Simulation summary

At the r2SCAN level, GaAlTeO6 in No. 102 (remark: signs depend on the cell's orientation) shows a piezoelectric stress coefficient e15 of 0.03 C/m², a piezoelectric stress coefficient e31 of 0.01 C/m² and a piezoelectric stress coefficient e33 of 0.01 C/m². According to r2SCAN and PBEsol+U, Sm3FeAlS7 in P63 (remark: signs depend on the cell's orientation) has a piezoelectric stress coefficient e14 of -0.04 C/m², a piezoelectric stress coefficient e15 of 0.11 C/m², a piezoelectric stress coefficient e31 of 0.06 C/m² and a piezoelectric stress coefficient e33 of -1.12 C/m². According to r2SCAN, Ta2Ir2InSb in No. 122 (remark: signs depend on the cell's orientation) has a piezoelectric stress coefficient e14 of 0.78 C/m² and a piezoelectric stress coefficient e36 of 0.81 C/m². According to r2SCAN, LaBi3Ti3O12 in Pc (remark: signs depend on the cell's orientation) has a piezoelectric stress coefficient e31 of 2.48 C/m², a piezoelectric stress coefficient e32 of 3.44 C/m², a piezoelectric stress coefficient e33 of 4.73 C/m² and a piezoelectric stress coefficient e35 of -0.54 C/m². According to r2SCAN, GaAl(PO4)2 in No. 5 (remark: signs depend on the cell's orientation) has a piezoelectric stress coefficient e34 of 0.03 C/m² and a piezoelectric stress coefficient e36 of -0.09 C/m². According to r2SCAN+U and HSE06, CrV2MoO6 in No. 146 (remark: signs depend on the cell's orientation) has a piezoelectric stress coefficient e11 of -0.16 C/m², a piezoelectric stress coefficient e14 of -0.17 C/m², a piezoelectric stress coefficient e15 of -0.20 C/m², a piezoelectric stress coefficient e22 of 0.00 C/m², a piezoelectric stress coefficient e31 of 0.56 C/m² and a piezoelectric stress coefficient e33 of 0.49 C/m². At the r2SCAN level, ullmannite-type IrSbSe (remark: signs depend on the cell's orientation) shows a piezoelectric stress coefficient e14 of -0.09 C/m². At the r2SCAN and HSE06 level, CuZnW2O8 in No. 1 (remark: signs depend on the cell's orientation) shows a piezoelectric stress coefficient e31 of -0.57 C/m², a piezoelectric stress coefficient e32 of -0.02 C/m², a piezoelectric stress coefficient e33 of -0.32 C/m², a piezoelectric stress coefficient e34 of -0.37 C/m², a piezoelectric stress coefficient e35 of -0.34 C/m² and a piezoelectric stress coefficient e36 of -0.42 C/m². According to r2SCAN, Cu3PS4 in Pmn21 (remark: signs depend on the cell's orientation) has a piezoelectric stress coefficient e15 of -0.01 C/m², a piezoelectric stress coefficient e24 of 0.05 C/m², a piezoelectric stress coefficient e31 of 0.10 C/m², a piezoelectric stress coefficient e32 of 0.11 C/m² and a piezoelectric stress coefficient e33 of -0.23 C/m². At the r2SCAN level, CsH2F3 in No. 19 (remark: signs depend on the cell's orientation) shows a piezoelectric stress coefficient e14 of 0.02 C/m², a piezoelectric stress coefficient e25 of -0.01 C/m² and a piezoelectric stress coefficient e36 of -0.01 C/m². At the r2SCAN and HSE06 level, Y3MnGaS7 in No. 173 (remark: signs depend on the cell's orientation) shows a piezoelectric stress coefficient e14 of 0.04 C/m², a piezoelectric stress coefficient e15 of 0.03 C/m², a piezoelectric stress coefficient e31 of -0.11 C/m² and a piezoelectric stress coefficient e33 of -1.21 C/m². According to r2SCAN+rVV10 and r2SCAN, Ge2SeS in Pmc21 (remark: signs depend on the cell's orientation) has a piezoelectric stress coefficient e15 of -0.05 C/m², a piezoelectric stress coefficient e24 of -0.01 C/m², a piezoelectric stress coefficient e31 of 0.05 C/m², a piezoelectric stress coefficient e32 of -0.02 C/m² and a piezoelectric stress coefficient e33 of -0.54 C/m². According to r2SCAN, Mg2ZnSeS2 in Cmc21 (remark: signs depend on the cell's orientation) has a piezoelectric stress coefficient e15 of -0.18 C/m², a piezoelectric stress coefficient e24 of -0.16 C/m², a piezoelectric stress coefficient e31 of -0.19 C/m², a piezoelectric stress coefficient e32 of -0.18 C/m² and a piezoelectric stress coefficient e33 of 0.37 C/m². At the r2SCAN+rVV10 and r2SCAN level, β-KBiP2Se6 (remark: signs depend on the cell's orientation) shows a piezoelectric stress coefficient e34 of -0.11 C/m² and a piezoelectric stress coefficient e36 of -0.14 C/m². At the r2SCAN level, Zn2Ge2As3P in C2 (remark: signs depend on the cell's orientation) shows a piezoelectric stress coefficient e34 of -0.08 C/m² and a piezoelectric stress coefficient e36 of -0.04 C/m². According to r2SCAN+rVV10 and r2SCAN, Ag3NbTe2Se2 in Cmm2 (remark: signs depend on the cell's orientation) has a piezoelectric stress coefficient e15 of -0.09 C/m², a piezoelectric stress coefficient e24 of 0.10 C/m², a piezoelectric stress coefficient e31 of -0.04 C/m², a piezoelectric stress coefficient e32 of 0.10 C/m² and a piezoelectric stress coefficient e33 of 0.03 C/m². According to r2SCAN+U and HSE06, ZnCrSF5 in No. 1 (remark: signs depend on the cell's orientation) has a piezoelectric stress coefficient e21 of 0.03 C/m², a piezoelectric stress coefficient e22 of -0.01 C/m², a piezoelectric stress coefficient e23 of -0.12 C/m², a piezoelectric stress coefficient e24 of 0.03 C/m², a piezoelectric stress coefficient e25 of -0.07 C/m² and a piezoelectric stress coefficient e26 of -0.06 C/m². According to r2SCAN+U and HSE06, TiV3O8 in P1 (remark: signs depend on the cell's orientation) has a piezoelectric stress coefficient e31 of 0.08 C/m², a piezoelectric stress coefficient e32 of 0.20 C/m², a piezoelectric stress coefficient e33 of 0.32 C/m², a piezoelectric stress coefficient e34 of 0.01 C/m², a piezoelectric stress coefficient e35 of 0.09 C/m² and a piezoelectric stress coefficient e36 of 0.07 C/m². According to r2SCAN, InGe2NbO8 in No. 119 (remark: signs depend on the cell's orientation) has a piezoelectric stress coefficient e15 of -1.12 C/m² and a piezoelectric stress coefficient e31 of -0.13 C/m². According to r2SCAN, NaGaSiO4 in No. 173 (remark: signs depend on the cell's orientation) has a piezoelectric stress coefficient e14 of -0.05 C/m², a piezoelectric stress coefficient e15 of -0.19 C/m², a piezoelectric stress coefficient e31 of -0.18 C/m² and a piezoelectric stress coefficient e33 of 0.01 C/m². At the r2SCAN+rVV10 and r2SCAN level, MgZnTeSe in No. 160 (remark: signs depend on the cell's orientation) shows a piezoelectric stress coefficient e15 of 0.05 C/m², a piezoelectric stress coefficient e22 of 0.09 C/m², a piezoelectric stress coefficient e31 of 0.08 C/m² and a piezoelectric stress coefficient e33 of -0.17 C/m². According to r2SCAN+U and HSE06, MgMnGaO4 in No. 91 (remark: signs depend on the cell's orientation) has a piezoelectric stress coefficient e14 of 0.00 C/m². According to r2SCAN, Ca2GaRhO5 in No. 36 (remark: signs depend on the cell's orientation) has a piezoelectric stress coefficient e15 of 0.58 C/m², a piezoelectric stress coefficient e24 of 0.14 C/m², a piezoelectric stress coefficient e31 of 0.50 C/m², a piezoelectric stress coefficient e32 of 0.00 C/m² and a piezoelectric stress coefficient e33 of 1.71 C/m². At the r2SCAN level, barylite-1O (BaBe2Si2O7) (remark: signs depend on the cell's orientation) shows a piezoelectric stress coefficient e15 of 0.04 C/m², a piezoelectric stress coefficient e24 of -0.01 C/m², a piezoelectric stress coefficient e31 of 0.32 C/m², a piezoelectric stress coefficient e32 of 0.28 C/m² and a piezoelectric stress coefficient e33 of 0.77 C/m². According to r2SCAN+U and PBEsol+U, Zn4CoO5 in No. 156 (remark: signs depend on the cell's orientation) has a piezoelectric stress coefficient e15 of -0.46 C/m², a piezoelectric stress coefficient e22 of 0.05 C/m², a piezoelectric stress coefficient e31 of -0.59 C/m² and a piezoelectric stress coefficient e33 of 1.20 C/m². At the r2SCAN+rVV10 and r2SCAN level, Mg2Sn2As3P in No. 5 (remark: signs depend on the cell's orientation) shows a piezoelectric stress coefficient e14 of -0.04 C/m², a piezoelectric stress coefficient e16 of 0.09 C/m², a piezoelectric stress coefficient e21 of 0.06 C/m², a piezoelectric stress coefficient e22 of 0.01 C/m², a piezoelectric stress coefficient e23 of -0.11 C/m² and a piezoelectric stress coefficient e25 of -0.05 C/m². At the r2SCAN+rVV10 and r2SCAN level, KSmGeSe4 in No. 4 (remark: signs depend on the cell's orientation) shows a piezoelectric stress coefficient e34 of -0.03 C/m² and a piezoelectric stress coefficient e36 of 0.02 C/m². At the r2SCAN level, GeO2 (germanium dioxide) in No. 5 (remark: signs depend on the cell's orientation) shows a piezoelectric stress coefficient e34 of 0.16 C/m² and a piezoelectric stress coefficient e36 of 0.07 C/m². At the r2SCAN+U and HSE06 level, GeV3O9 in No. 9 (remark: signs depend on the cell's orientation) shows a piezoelectric stress coefficient e31 of -0.05 C/m², a piezoelectric stress coefficient e32 of -0.03 C/m², a piezoelectric stress coefficient e33 of 0.07 C/m² and a piezoelectric stress coefficient e35 of 0.05 C/m². According to r2SCAN, TaSeO5 in No. 1 (remark: signs depend on the cell's orientation) has a piezoelectric stress coefficient e31 of -0.25 C/m², a piezoelectric stress coefficient e32 of -0.36 C/m², a piezoelectric stress coefficient e33 of 0.39 C/m², a piezoelectric stress coefficient e34 of 0.26 C/m², a piezoelectric stress coefficient e35 of -0.17 C/m² and a piezoelectric stress coefficient e36 of -0.14 C/m². At the r2SCAN+rVV10 and r2SCAN level, tetragonal TmAgTe2 (remark: signs depend on the cell's orientation) shows a piezoelectric stress coefficient e14 of -0.10 C/m² and a piezoelectric stress coefficient e36 of -0.54 C/m². According to r2SCAN, KSb4F13 in I-4 (remark: signs depend on the cell's orientation) has a piezoelectric stress coefficient e14 of -0.15 C/m², a piezoelectric stress coefficient e15 of -0.29 C/m², a piezoelectric stress coefficient e31 of -0.29 C/m² and a piezoelectric stress coefficient e36 of 0.23 C/m².